HSE06 on r2SCAN geometries run on amorphous multicomponent oxide with In, Ga and Zn cations in a mole ratio of 3:2:1, Ga atom (bonded to 4 O and 1 H; to 4 O without the defect; 1.78 Å from the defect) at an O vacancy holding two H (charge +2; as one H on metal and a hydroxyl; the missing O was bonded to 1 In, 1 Ga and 1 Zn; nearest metals Zn at 1.9 Å, Ga at 1.9 Å, In at 2.3 Å, Ga at 3.3 Å and In at 3.7 Å) (remark: such values missed their lab check; a learned potential made the glass) finished: ⁷¹Ga quadrupole coupling C_Q (eQV_zz/h) = 17.7 MHz
DFT (r2SCAN) run on amorphous In-Ga oxide (In:Ga = 1:5), Ga atom (bonded to 5 O; to 4 O without the defect; 3.93 Å from the defect) at an O vacancy (charge +2; the missing O was bonded to 3 Ga; nearest metals Ga at 1.8 Å, Ga at 1.9 Å, Ga at 3.3 Å, Ga at 3.5 Å and Ga at 3.6 Å) (remark: such values missed their lab check; a learned potential made the glass; includes a lasting rearrangement of the glass) finished: ⁷¹Ga quadrupole coupling C_Q (eQV_zz/h) = 21.6 MHz, η (EFG) = 0.52
DFT (r2SCAN) run on amorphous Ga-Zn oxide (Ga:Zn = 1:1), Ga atom (bonded to 4 O; 3.92 Å from the defect) at an O vacancy (charge 0; the missing O was bonded to 2 Ga and 1 Zn; nearest metals Ga at 1.4 Å, Zn at 1.8 Å, Ga at 2.0 Å, Zn at 3.1 Å and Zn at 3.2 Å) (remark: such values missed their lab check; a learned potential made the glass) finished: ⁷¹Ga quadrupole coupling C_Q (eQV_zz/h) = -13.3 MHz, η (EFG) = 0.80
LAK on r2SCAN geometries run on amorphous multicomponent oxide with In, Ga and Zn cations in a mole ratio of 2:1:3, Ga atom (bonded to 4 O; 2.67 Å from the defect) at interstitial H (charge -1; as a hydroxyl; nearest metals Zn at 2.5 Å, Zn at 2.5 Å, In at 2.7 Å, Ga at 2.7 Å and Zn at 3.2 Å) (remark: such values missed their lab check; a learned potential made the glass; it may ionize in a larger cell; metals trap two of the electrons, and in HSE06 such forms are almost never as stable as charge +1) finished: ⁷¹Ga quadrupole coupling C_Q (eQV_zz/h) = -23.8 MHz
DFT (r2SCAN) run on Ga₂O₃ in the amorphous phase, Ga atom (bonded to 4 O; 3.01 Å from the defect) at interstitial H (charge +1; as a hydroxyl; nearest metals Ga at 2.4 Å, Ga at 2.4 Å, Ga at 2.8 Å, Ga at 3.0 Å and Ga at 3.3 Å) (remark: such values missed their lab check; a learned potential made the glass) finished: ⁷¹Ga quadrupole coupling C_Q (eQV_zz/h) = 32.8 MHz, η (EFG) = 0.21
HSE06 on r2SCAN geometries run on amorphous InGaO_x (In/Ga = 3/1), Ga atom (bonded to 4 O; to 5 O without the defect; 3.69 Å from the defect) at interstitial H (charge -1; as H on metal; nearest metals In at 1.8 Å, Ga at 2.1 Å, In at 2.7 Å, In at 2.9 Å and In at 3.3 Å) (remark: such values missed their lab check; a learned potential made the glass; usually not the lowest form at this charge) finished: ⁷¹Ga quadrupole coupling C_Q (eQV_zz/h) = 17.2 MHz
LAK on r2SCAN geometries run on amorphous GaZnO_x (Ga/Zn = 5/1), Ga atom (bonded to 4 O; 3.97 Å from the defect) at interstitial H (charge -1; as a hydroxyl; nearest metals Ga at 2.4 Å, Ga at 2.5 Å, Zn at 2.8 Å, Ga at 2.9 Å and Ga at 3.0 Å) (remark: such values missed their lab check; a learned potential made the glass; metals trap two of the electrons; includes a lasting rearrangement of the glass; the sign means little, as η is near 1) finished: ⁷¹Ga quadrupole coupling C_Q (eQV_zz/h) = -8.0 MHz
DFT (r2SCAN) run on amorphous multicomponent oxide with In, Ga and Zn cations in a mole ratio of 2:3:1, Ga atom (bonded to 4 O; 3.29 Å from the defect) at interstitial H (charge -1; as H on metal; nearest metals In at 1.7 Å, Zn at 2.7 Å, Zn at 2.9 Å, Ga at 3.3 Å and Ga at 3.8 Å) (remark: such values missed their lab check; a learned potential made the glass; usually not the lowest form at this charge; includes a lasting rearrangement of the glass) finished: ⁷¹Ga quadrupole coupling C_Q (eQV_zz/h) = 8.7 MHz, η (EFG) = 0.76
LAK on r2SCAN geometries run on amorphous InGaO_x (In/Ga = 1/2), Ga atom (bonded to 5 O at 1.88 to 2.06 Å), pristine structure from quench run 5 (remark: such values missed their lab check; a learned potential made the glass) finished: ⁷¹Ga quadrupole coupling C_Q (eQV_zz/h) = 7.7 MHz
LAK on r2SCAN geometries run on amorphous GaZnO_x (Ga/Zn = 1/5), Ga atom (neighbours O at 1.83, 1.84 and 1.86 Å; H at 1.60 Å; nearest metal Zn at 2.89 Å; 1.6 Å from the defect) at an O vacancy holding one H (charge +1; as H on metal; the missing O was bonded to 1 Ga and 3 Zn; nearest metals Ga at 1.8 Å, Zn at 2.0 Å, Zn at 2.5 Å, Zn at 2.7 Å and Ga at 3.2 Å) (remark: such values missed their lab check; a learned potential made the glass) finished: ⁷¹Ga quadrupole coupling C_Q (eQV_zz/h) = 14.4 MHz, η (EFG) = 0.84
HSE06 on r2SCAN geometries run on amorphous InGaZnO4 (cooled at 3 K/ps), Ga atom (bonded to 4 O; 3.88 Å from the defect) at interstitial H (charge +1; as a hydroxyl; nearest metals Ga at 2.2 Å, Zn at 2.4 Å, Zn at 2.4 Å, Zn at 2.5 Å and In at 2.7 Å) (remark: such values missed their lab check; a learned potential made the glass) finished: ⁷¹Ga quadrupole coupling C_Q (eQV_zz/h) = 12.1 MHz
HSE06 on r2SCAN geometries run on amorphous Ga-Zn oxide (Ga:Zn = 2:1), Ga atom (neighbours O at 1.83, 1.84 and 1.89 Å; H at 1.55 Å; nearest metal Ga at 2.88 Å; 1.55 Å from the defect) at interstitial H (charge -1; as H on metal; nearest metals Ga at 1.5 Å, Ga at 2.5 Å, Ga at 2.8 Å, Ga at 3.0 Å and Ga at 3.1 Å) (remark: such values missed their lab check; a learned potential made the glass; usually not the lowest form at this charge; the sign means little, as η is near 1) finished: ⁷¹Ga quadrupole coupling C_Q (eQV_zz/h) = 15.8 MHz, η (EFG) = 0.99
LAK on r2SCAN geometries run on amorphous GaZnO_x (Ga/Zn = 1/2), Ga atom (bonded to 4 O; 3.04 Å from the defect) at interstitial H (charge +1; as a hydroxyl; nearest metals Zn at 2.3 Å, Zn at 2.5 Å, Ga at 2.6 Å, Zn at 2.8 Å and Zn at 2.9 Å) (remark: such values missed their lab check; a learned potential made the glass) finished: ⁷¹Ga quadrupole coupling C_Q (eQV_zz/h) = -11.8 MHz
DFT (r2SCAN) run on amorphous InGaO_x (In/Ga = 2/1), Ga atom (bonded to 4 O; to 5 O without the defect; 3.04 Å from the defect) at interstitial H (charge +1; as a hydroxyl; nearest metals In at 2.3 Å, In at 2.6 Å, In at 2.7 Å, In at 2.7 Å and Ga at 3.0 Å) (remark: such values missed their lab check; a learned potential made the glass) finished: ⁷¹Ga quadrupole coupling C_Q (eQV_zz/h) = 19.3 MHz, η (EFG) = 0.89
LAK on r2SCAN geometries run on amorphous In-Ga-Zn oxide (In:Ga:Zn = 1:3:6), Ga atom (bonded to 5 O at 1.85 to 2.02 Å), defect-free, quenched sample 5 (remark: such values missed their lab check; a learned potential made the glass) finished: ⁷¹Ga quadrupole coupling C_Q (eQV_zz/h) = -16.7 MHz
DFT (r2SCAN) run on amorphous InGaO_x (In/Ga = 1/1), Ga atom (bonded to 4 O; 2.98 Å from the defect) at an O vacancy with one H 4.3 Å away (charge -1; as H on metal; the missing O was bonded to 1 In and 2 Ga; the metals nearest to the vacant site are Ga at 1.6 Å, Ga at 1.7 Å, In at 1.8 Å, Ga at 2.7 Å and Ga at 4.2 Å) (remark: such values missed their lab check; a learned potential made the glass; metals trap two of the electrons, and in HSE06 such forms are almost never as stable as charge +1) finished: ⁷¹Ga quadrupole coupling C_Q (eQV_zz/h) = -11.9 MHz, η (EFG) = 0.32
HSE06 on r2SCAN geometries run on amorphous multicomponent oxide with In, Ga and Zn cations in a mole ratio of 1:4:1, Ga atom (bonded to 5 O; 3.70 Å from the defect) at an O vacancy holding one H (charge -1; as H on metal; the missing O was bonded to 3 Ga; nearest metals Ga at 1.7 Å, Ga at 1.7 Å, Ga at 1.7 Å, Ga at 3.5 Å and Ga at 3.7 Å) (remark: such values missed their lab check; a learned potential made the glass; metals trap two of the electrons, and in HSE06 such forms are almost never as stable as charge +1) finished: ⁷¹Ga quadrupole coupling C_Q (eQV_zz/h) = -17.1 MHz
LAK on r2SCAN geometries run on amorphous In-Ga-Zn oxide (In:Ga:Zn = 1:2:1), Ga atom (bonded to 4 O; 3.72 Å from the defect) at an O vacancy holding two H (charge +2; as one H on metal and a hydroxyl; the missing O was bonded to 1 In, 1 Ga and 1 Zn; nearest metals Zn at 1.9 Å, Ga at 2.1 Å, In at 2.9 Å, Ga at 3.3 Å and Ga at 3.3 Å) (remark: such values missed their lab check; a learned potential made the glass) finished: ⁷¹Ga quadrupole coupling C_Q (eQV_zz/h) = -12.8 MHz
DFT (r2SCAN) run on amorphous In-Ga-Zn oxide (In:Ga:Zn = 1:3:2), Ga atom (bonded to 4 O; 3.58 Å from the defect) at interstitial H (charge -1; as a hydroxyl; nearest metals Zn at 2.7 Å, Ga at 2.7 Å, Ga at 2.9 Å, In at 2.9 Å and Ga at 3.2 Å) (remark: such values missed their lab check; a learned potential made the glass; metals trap two of the electrons, and in HSE06 such forms are almost never as stable as charge +1) finished: ⁷¹Ga quadrupole coupling C_Q (eQV_zz/h) = 23.3 MHz, η (EFG) = 0.23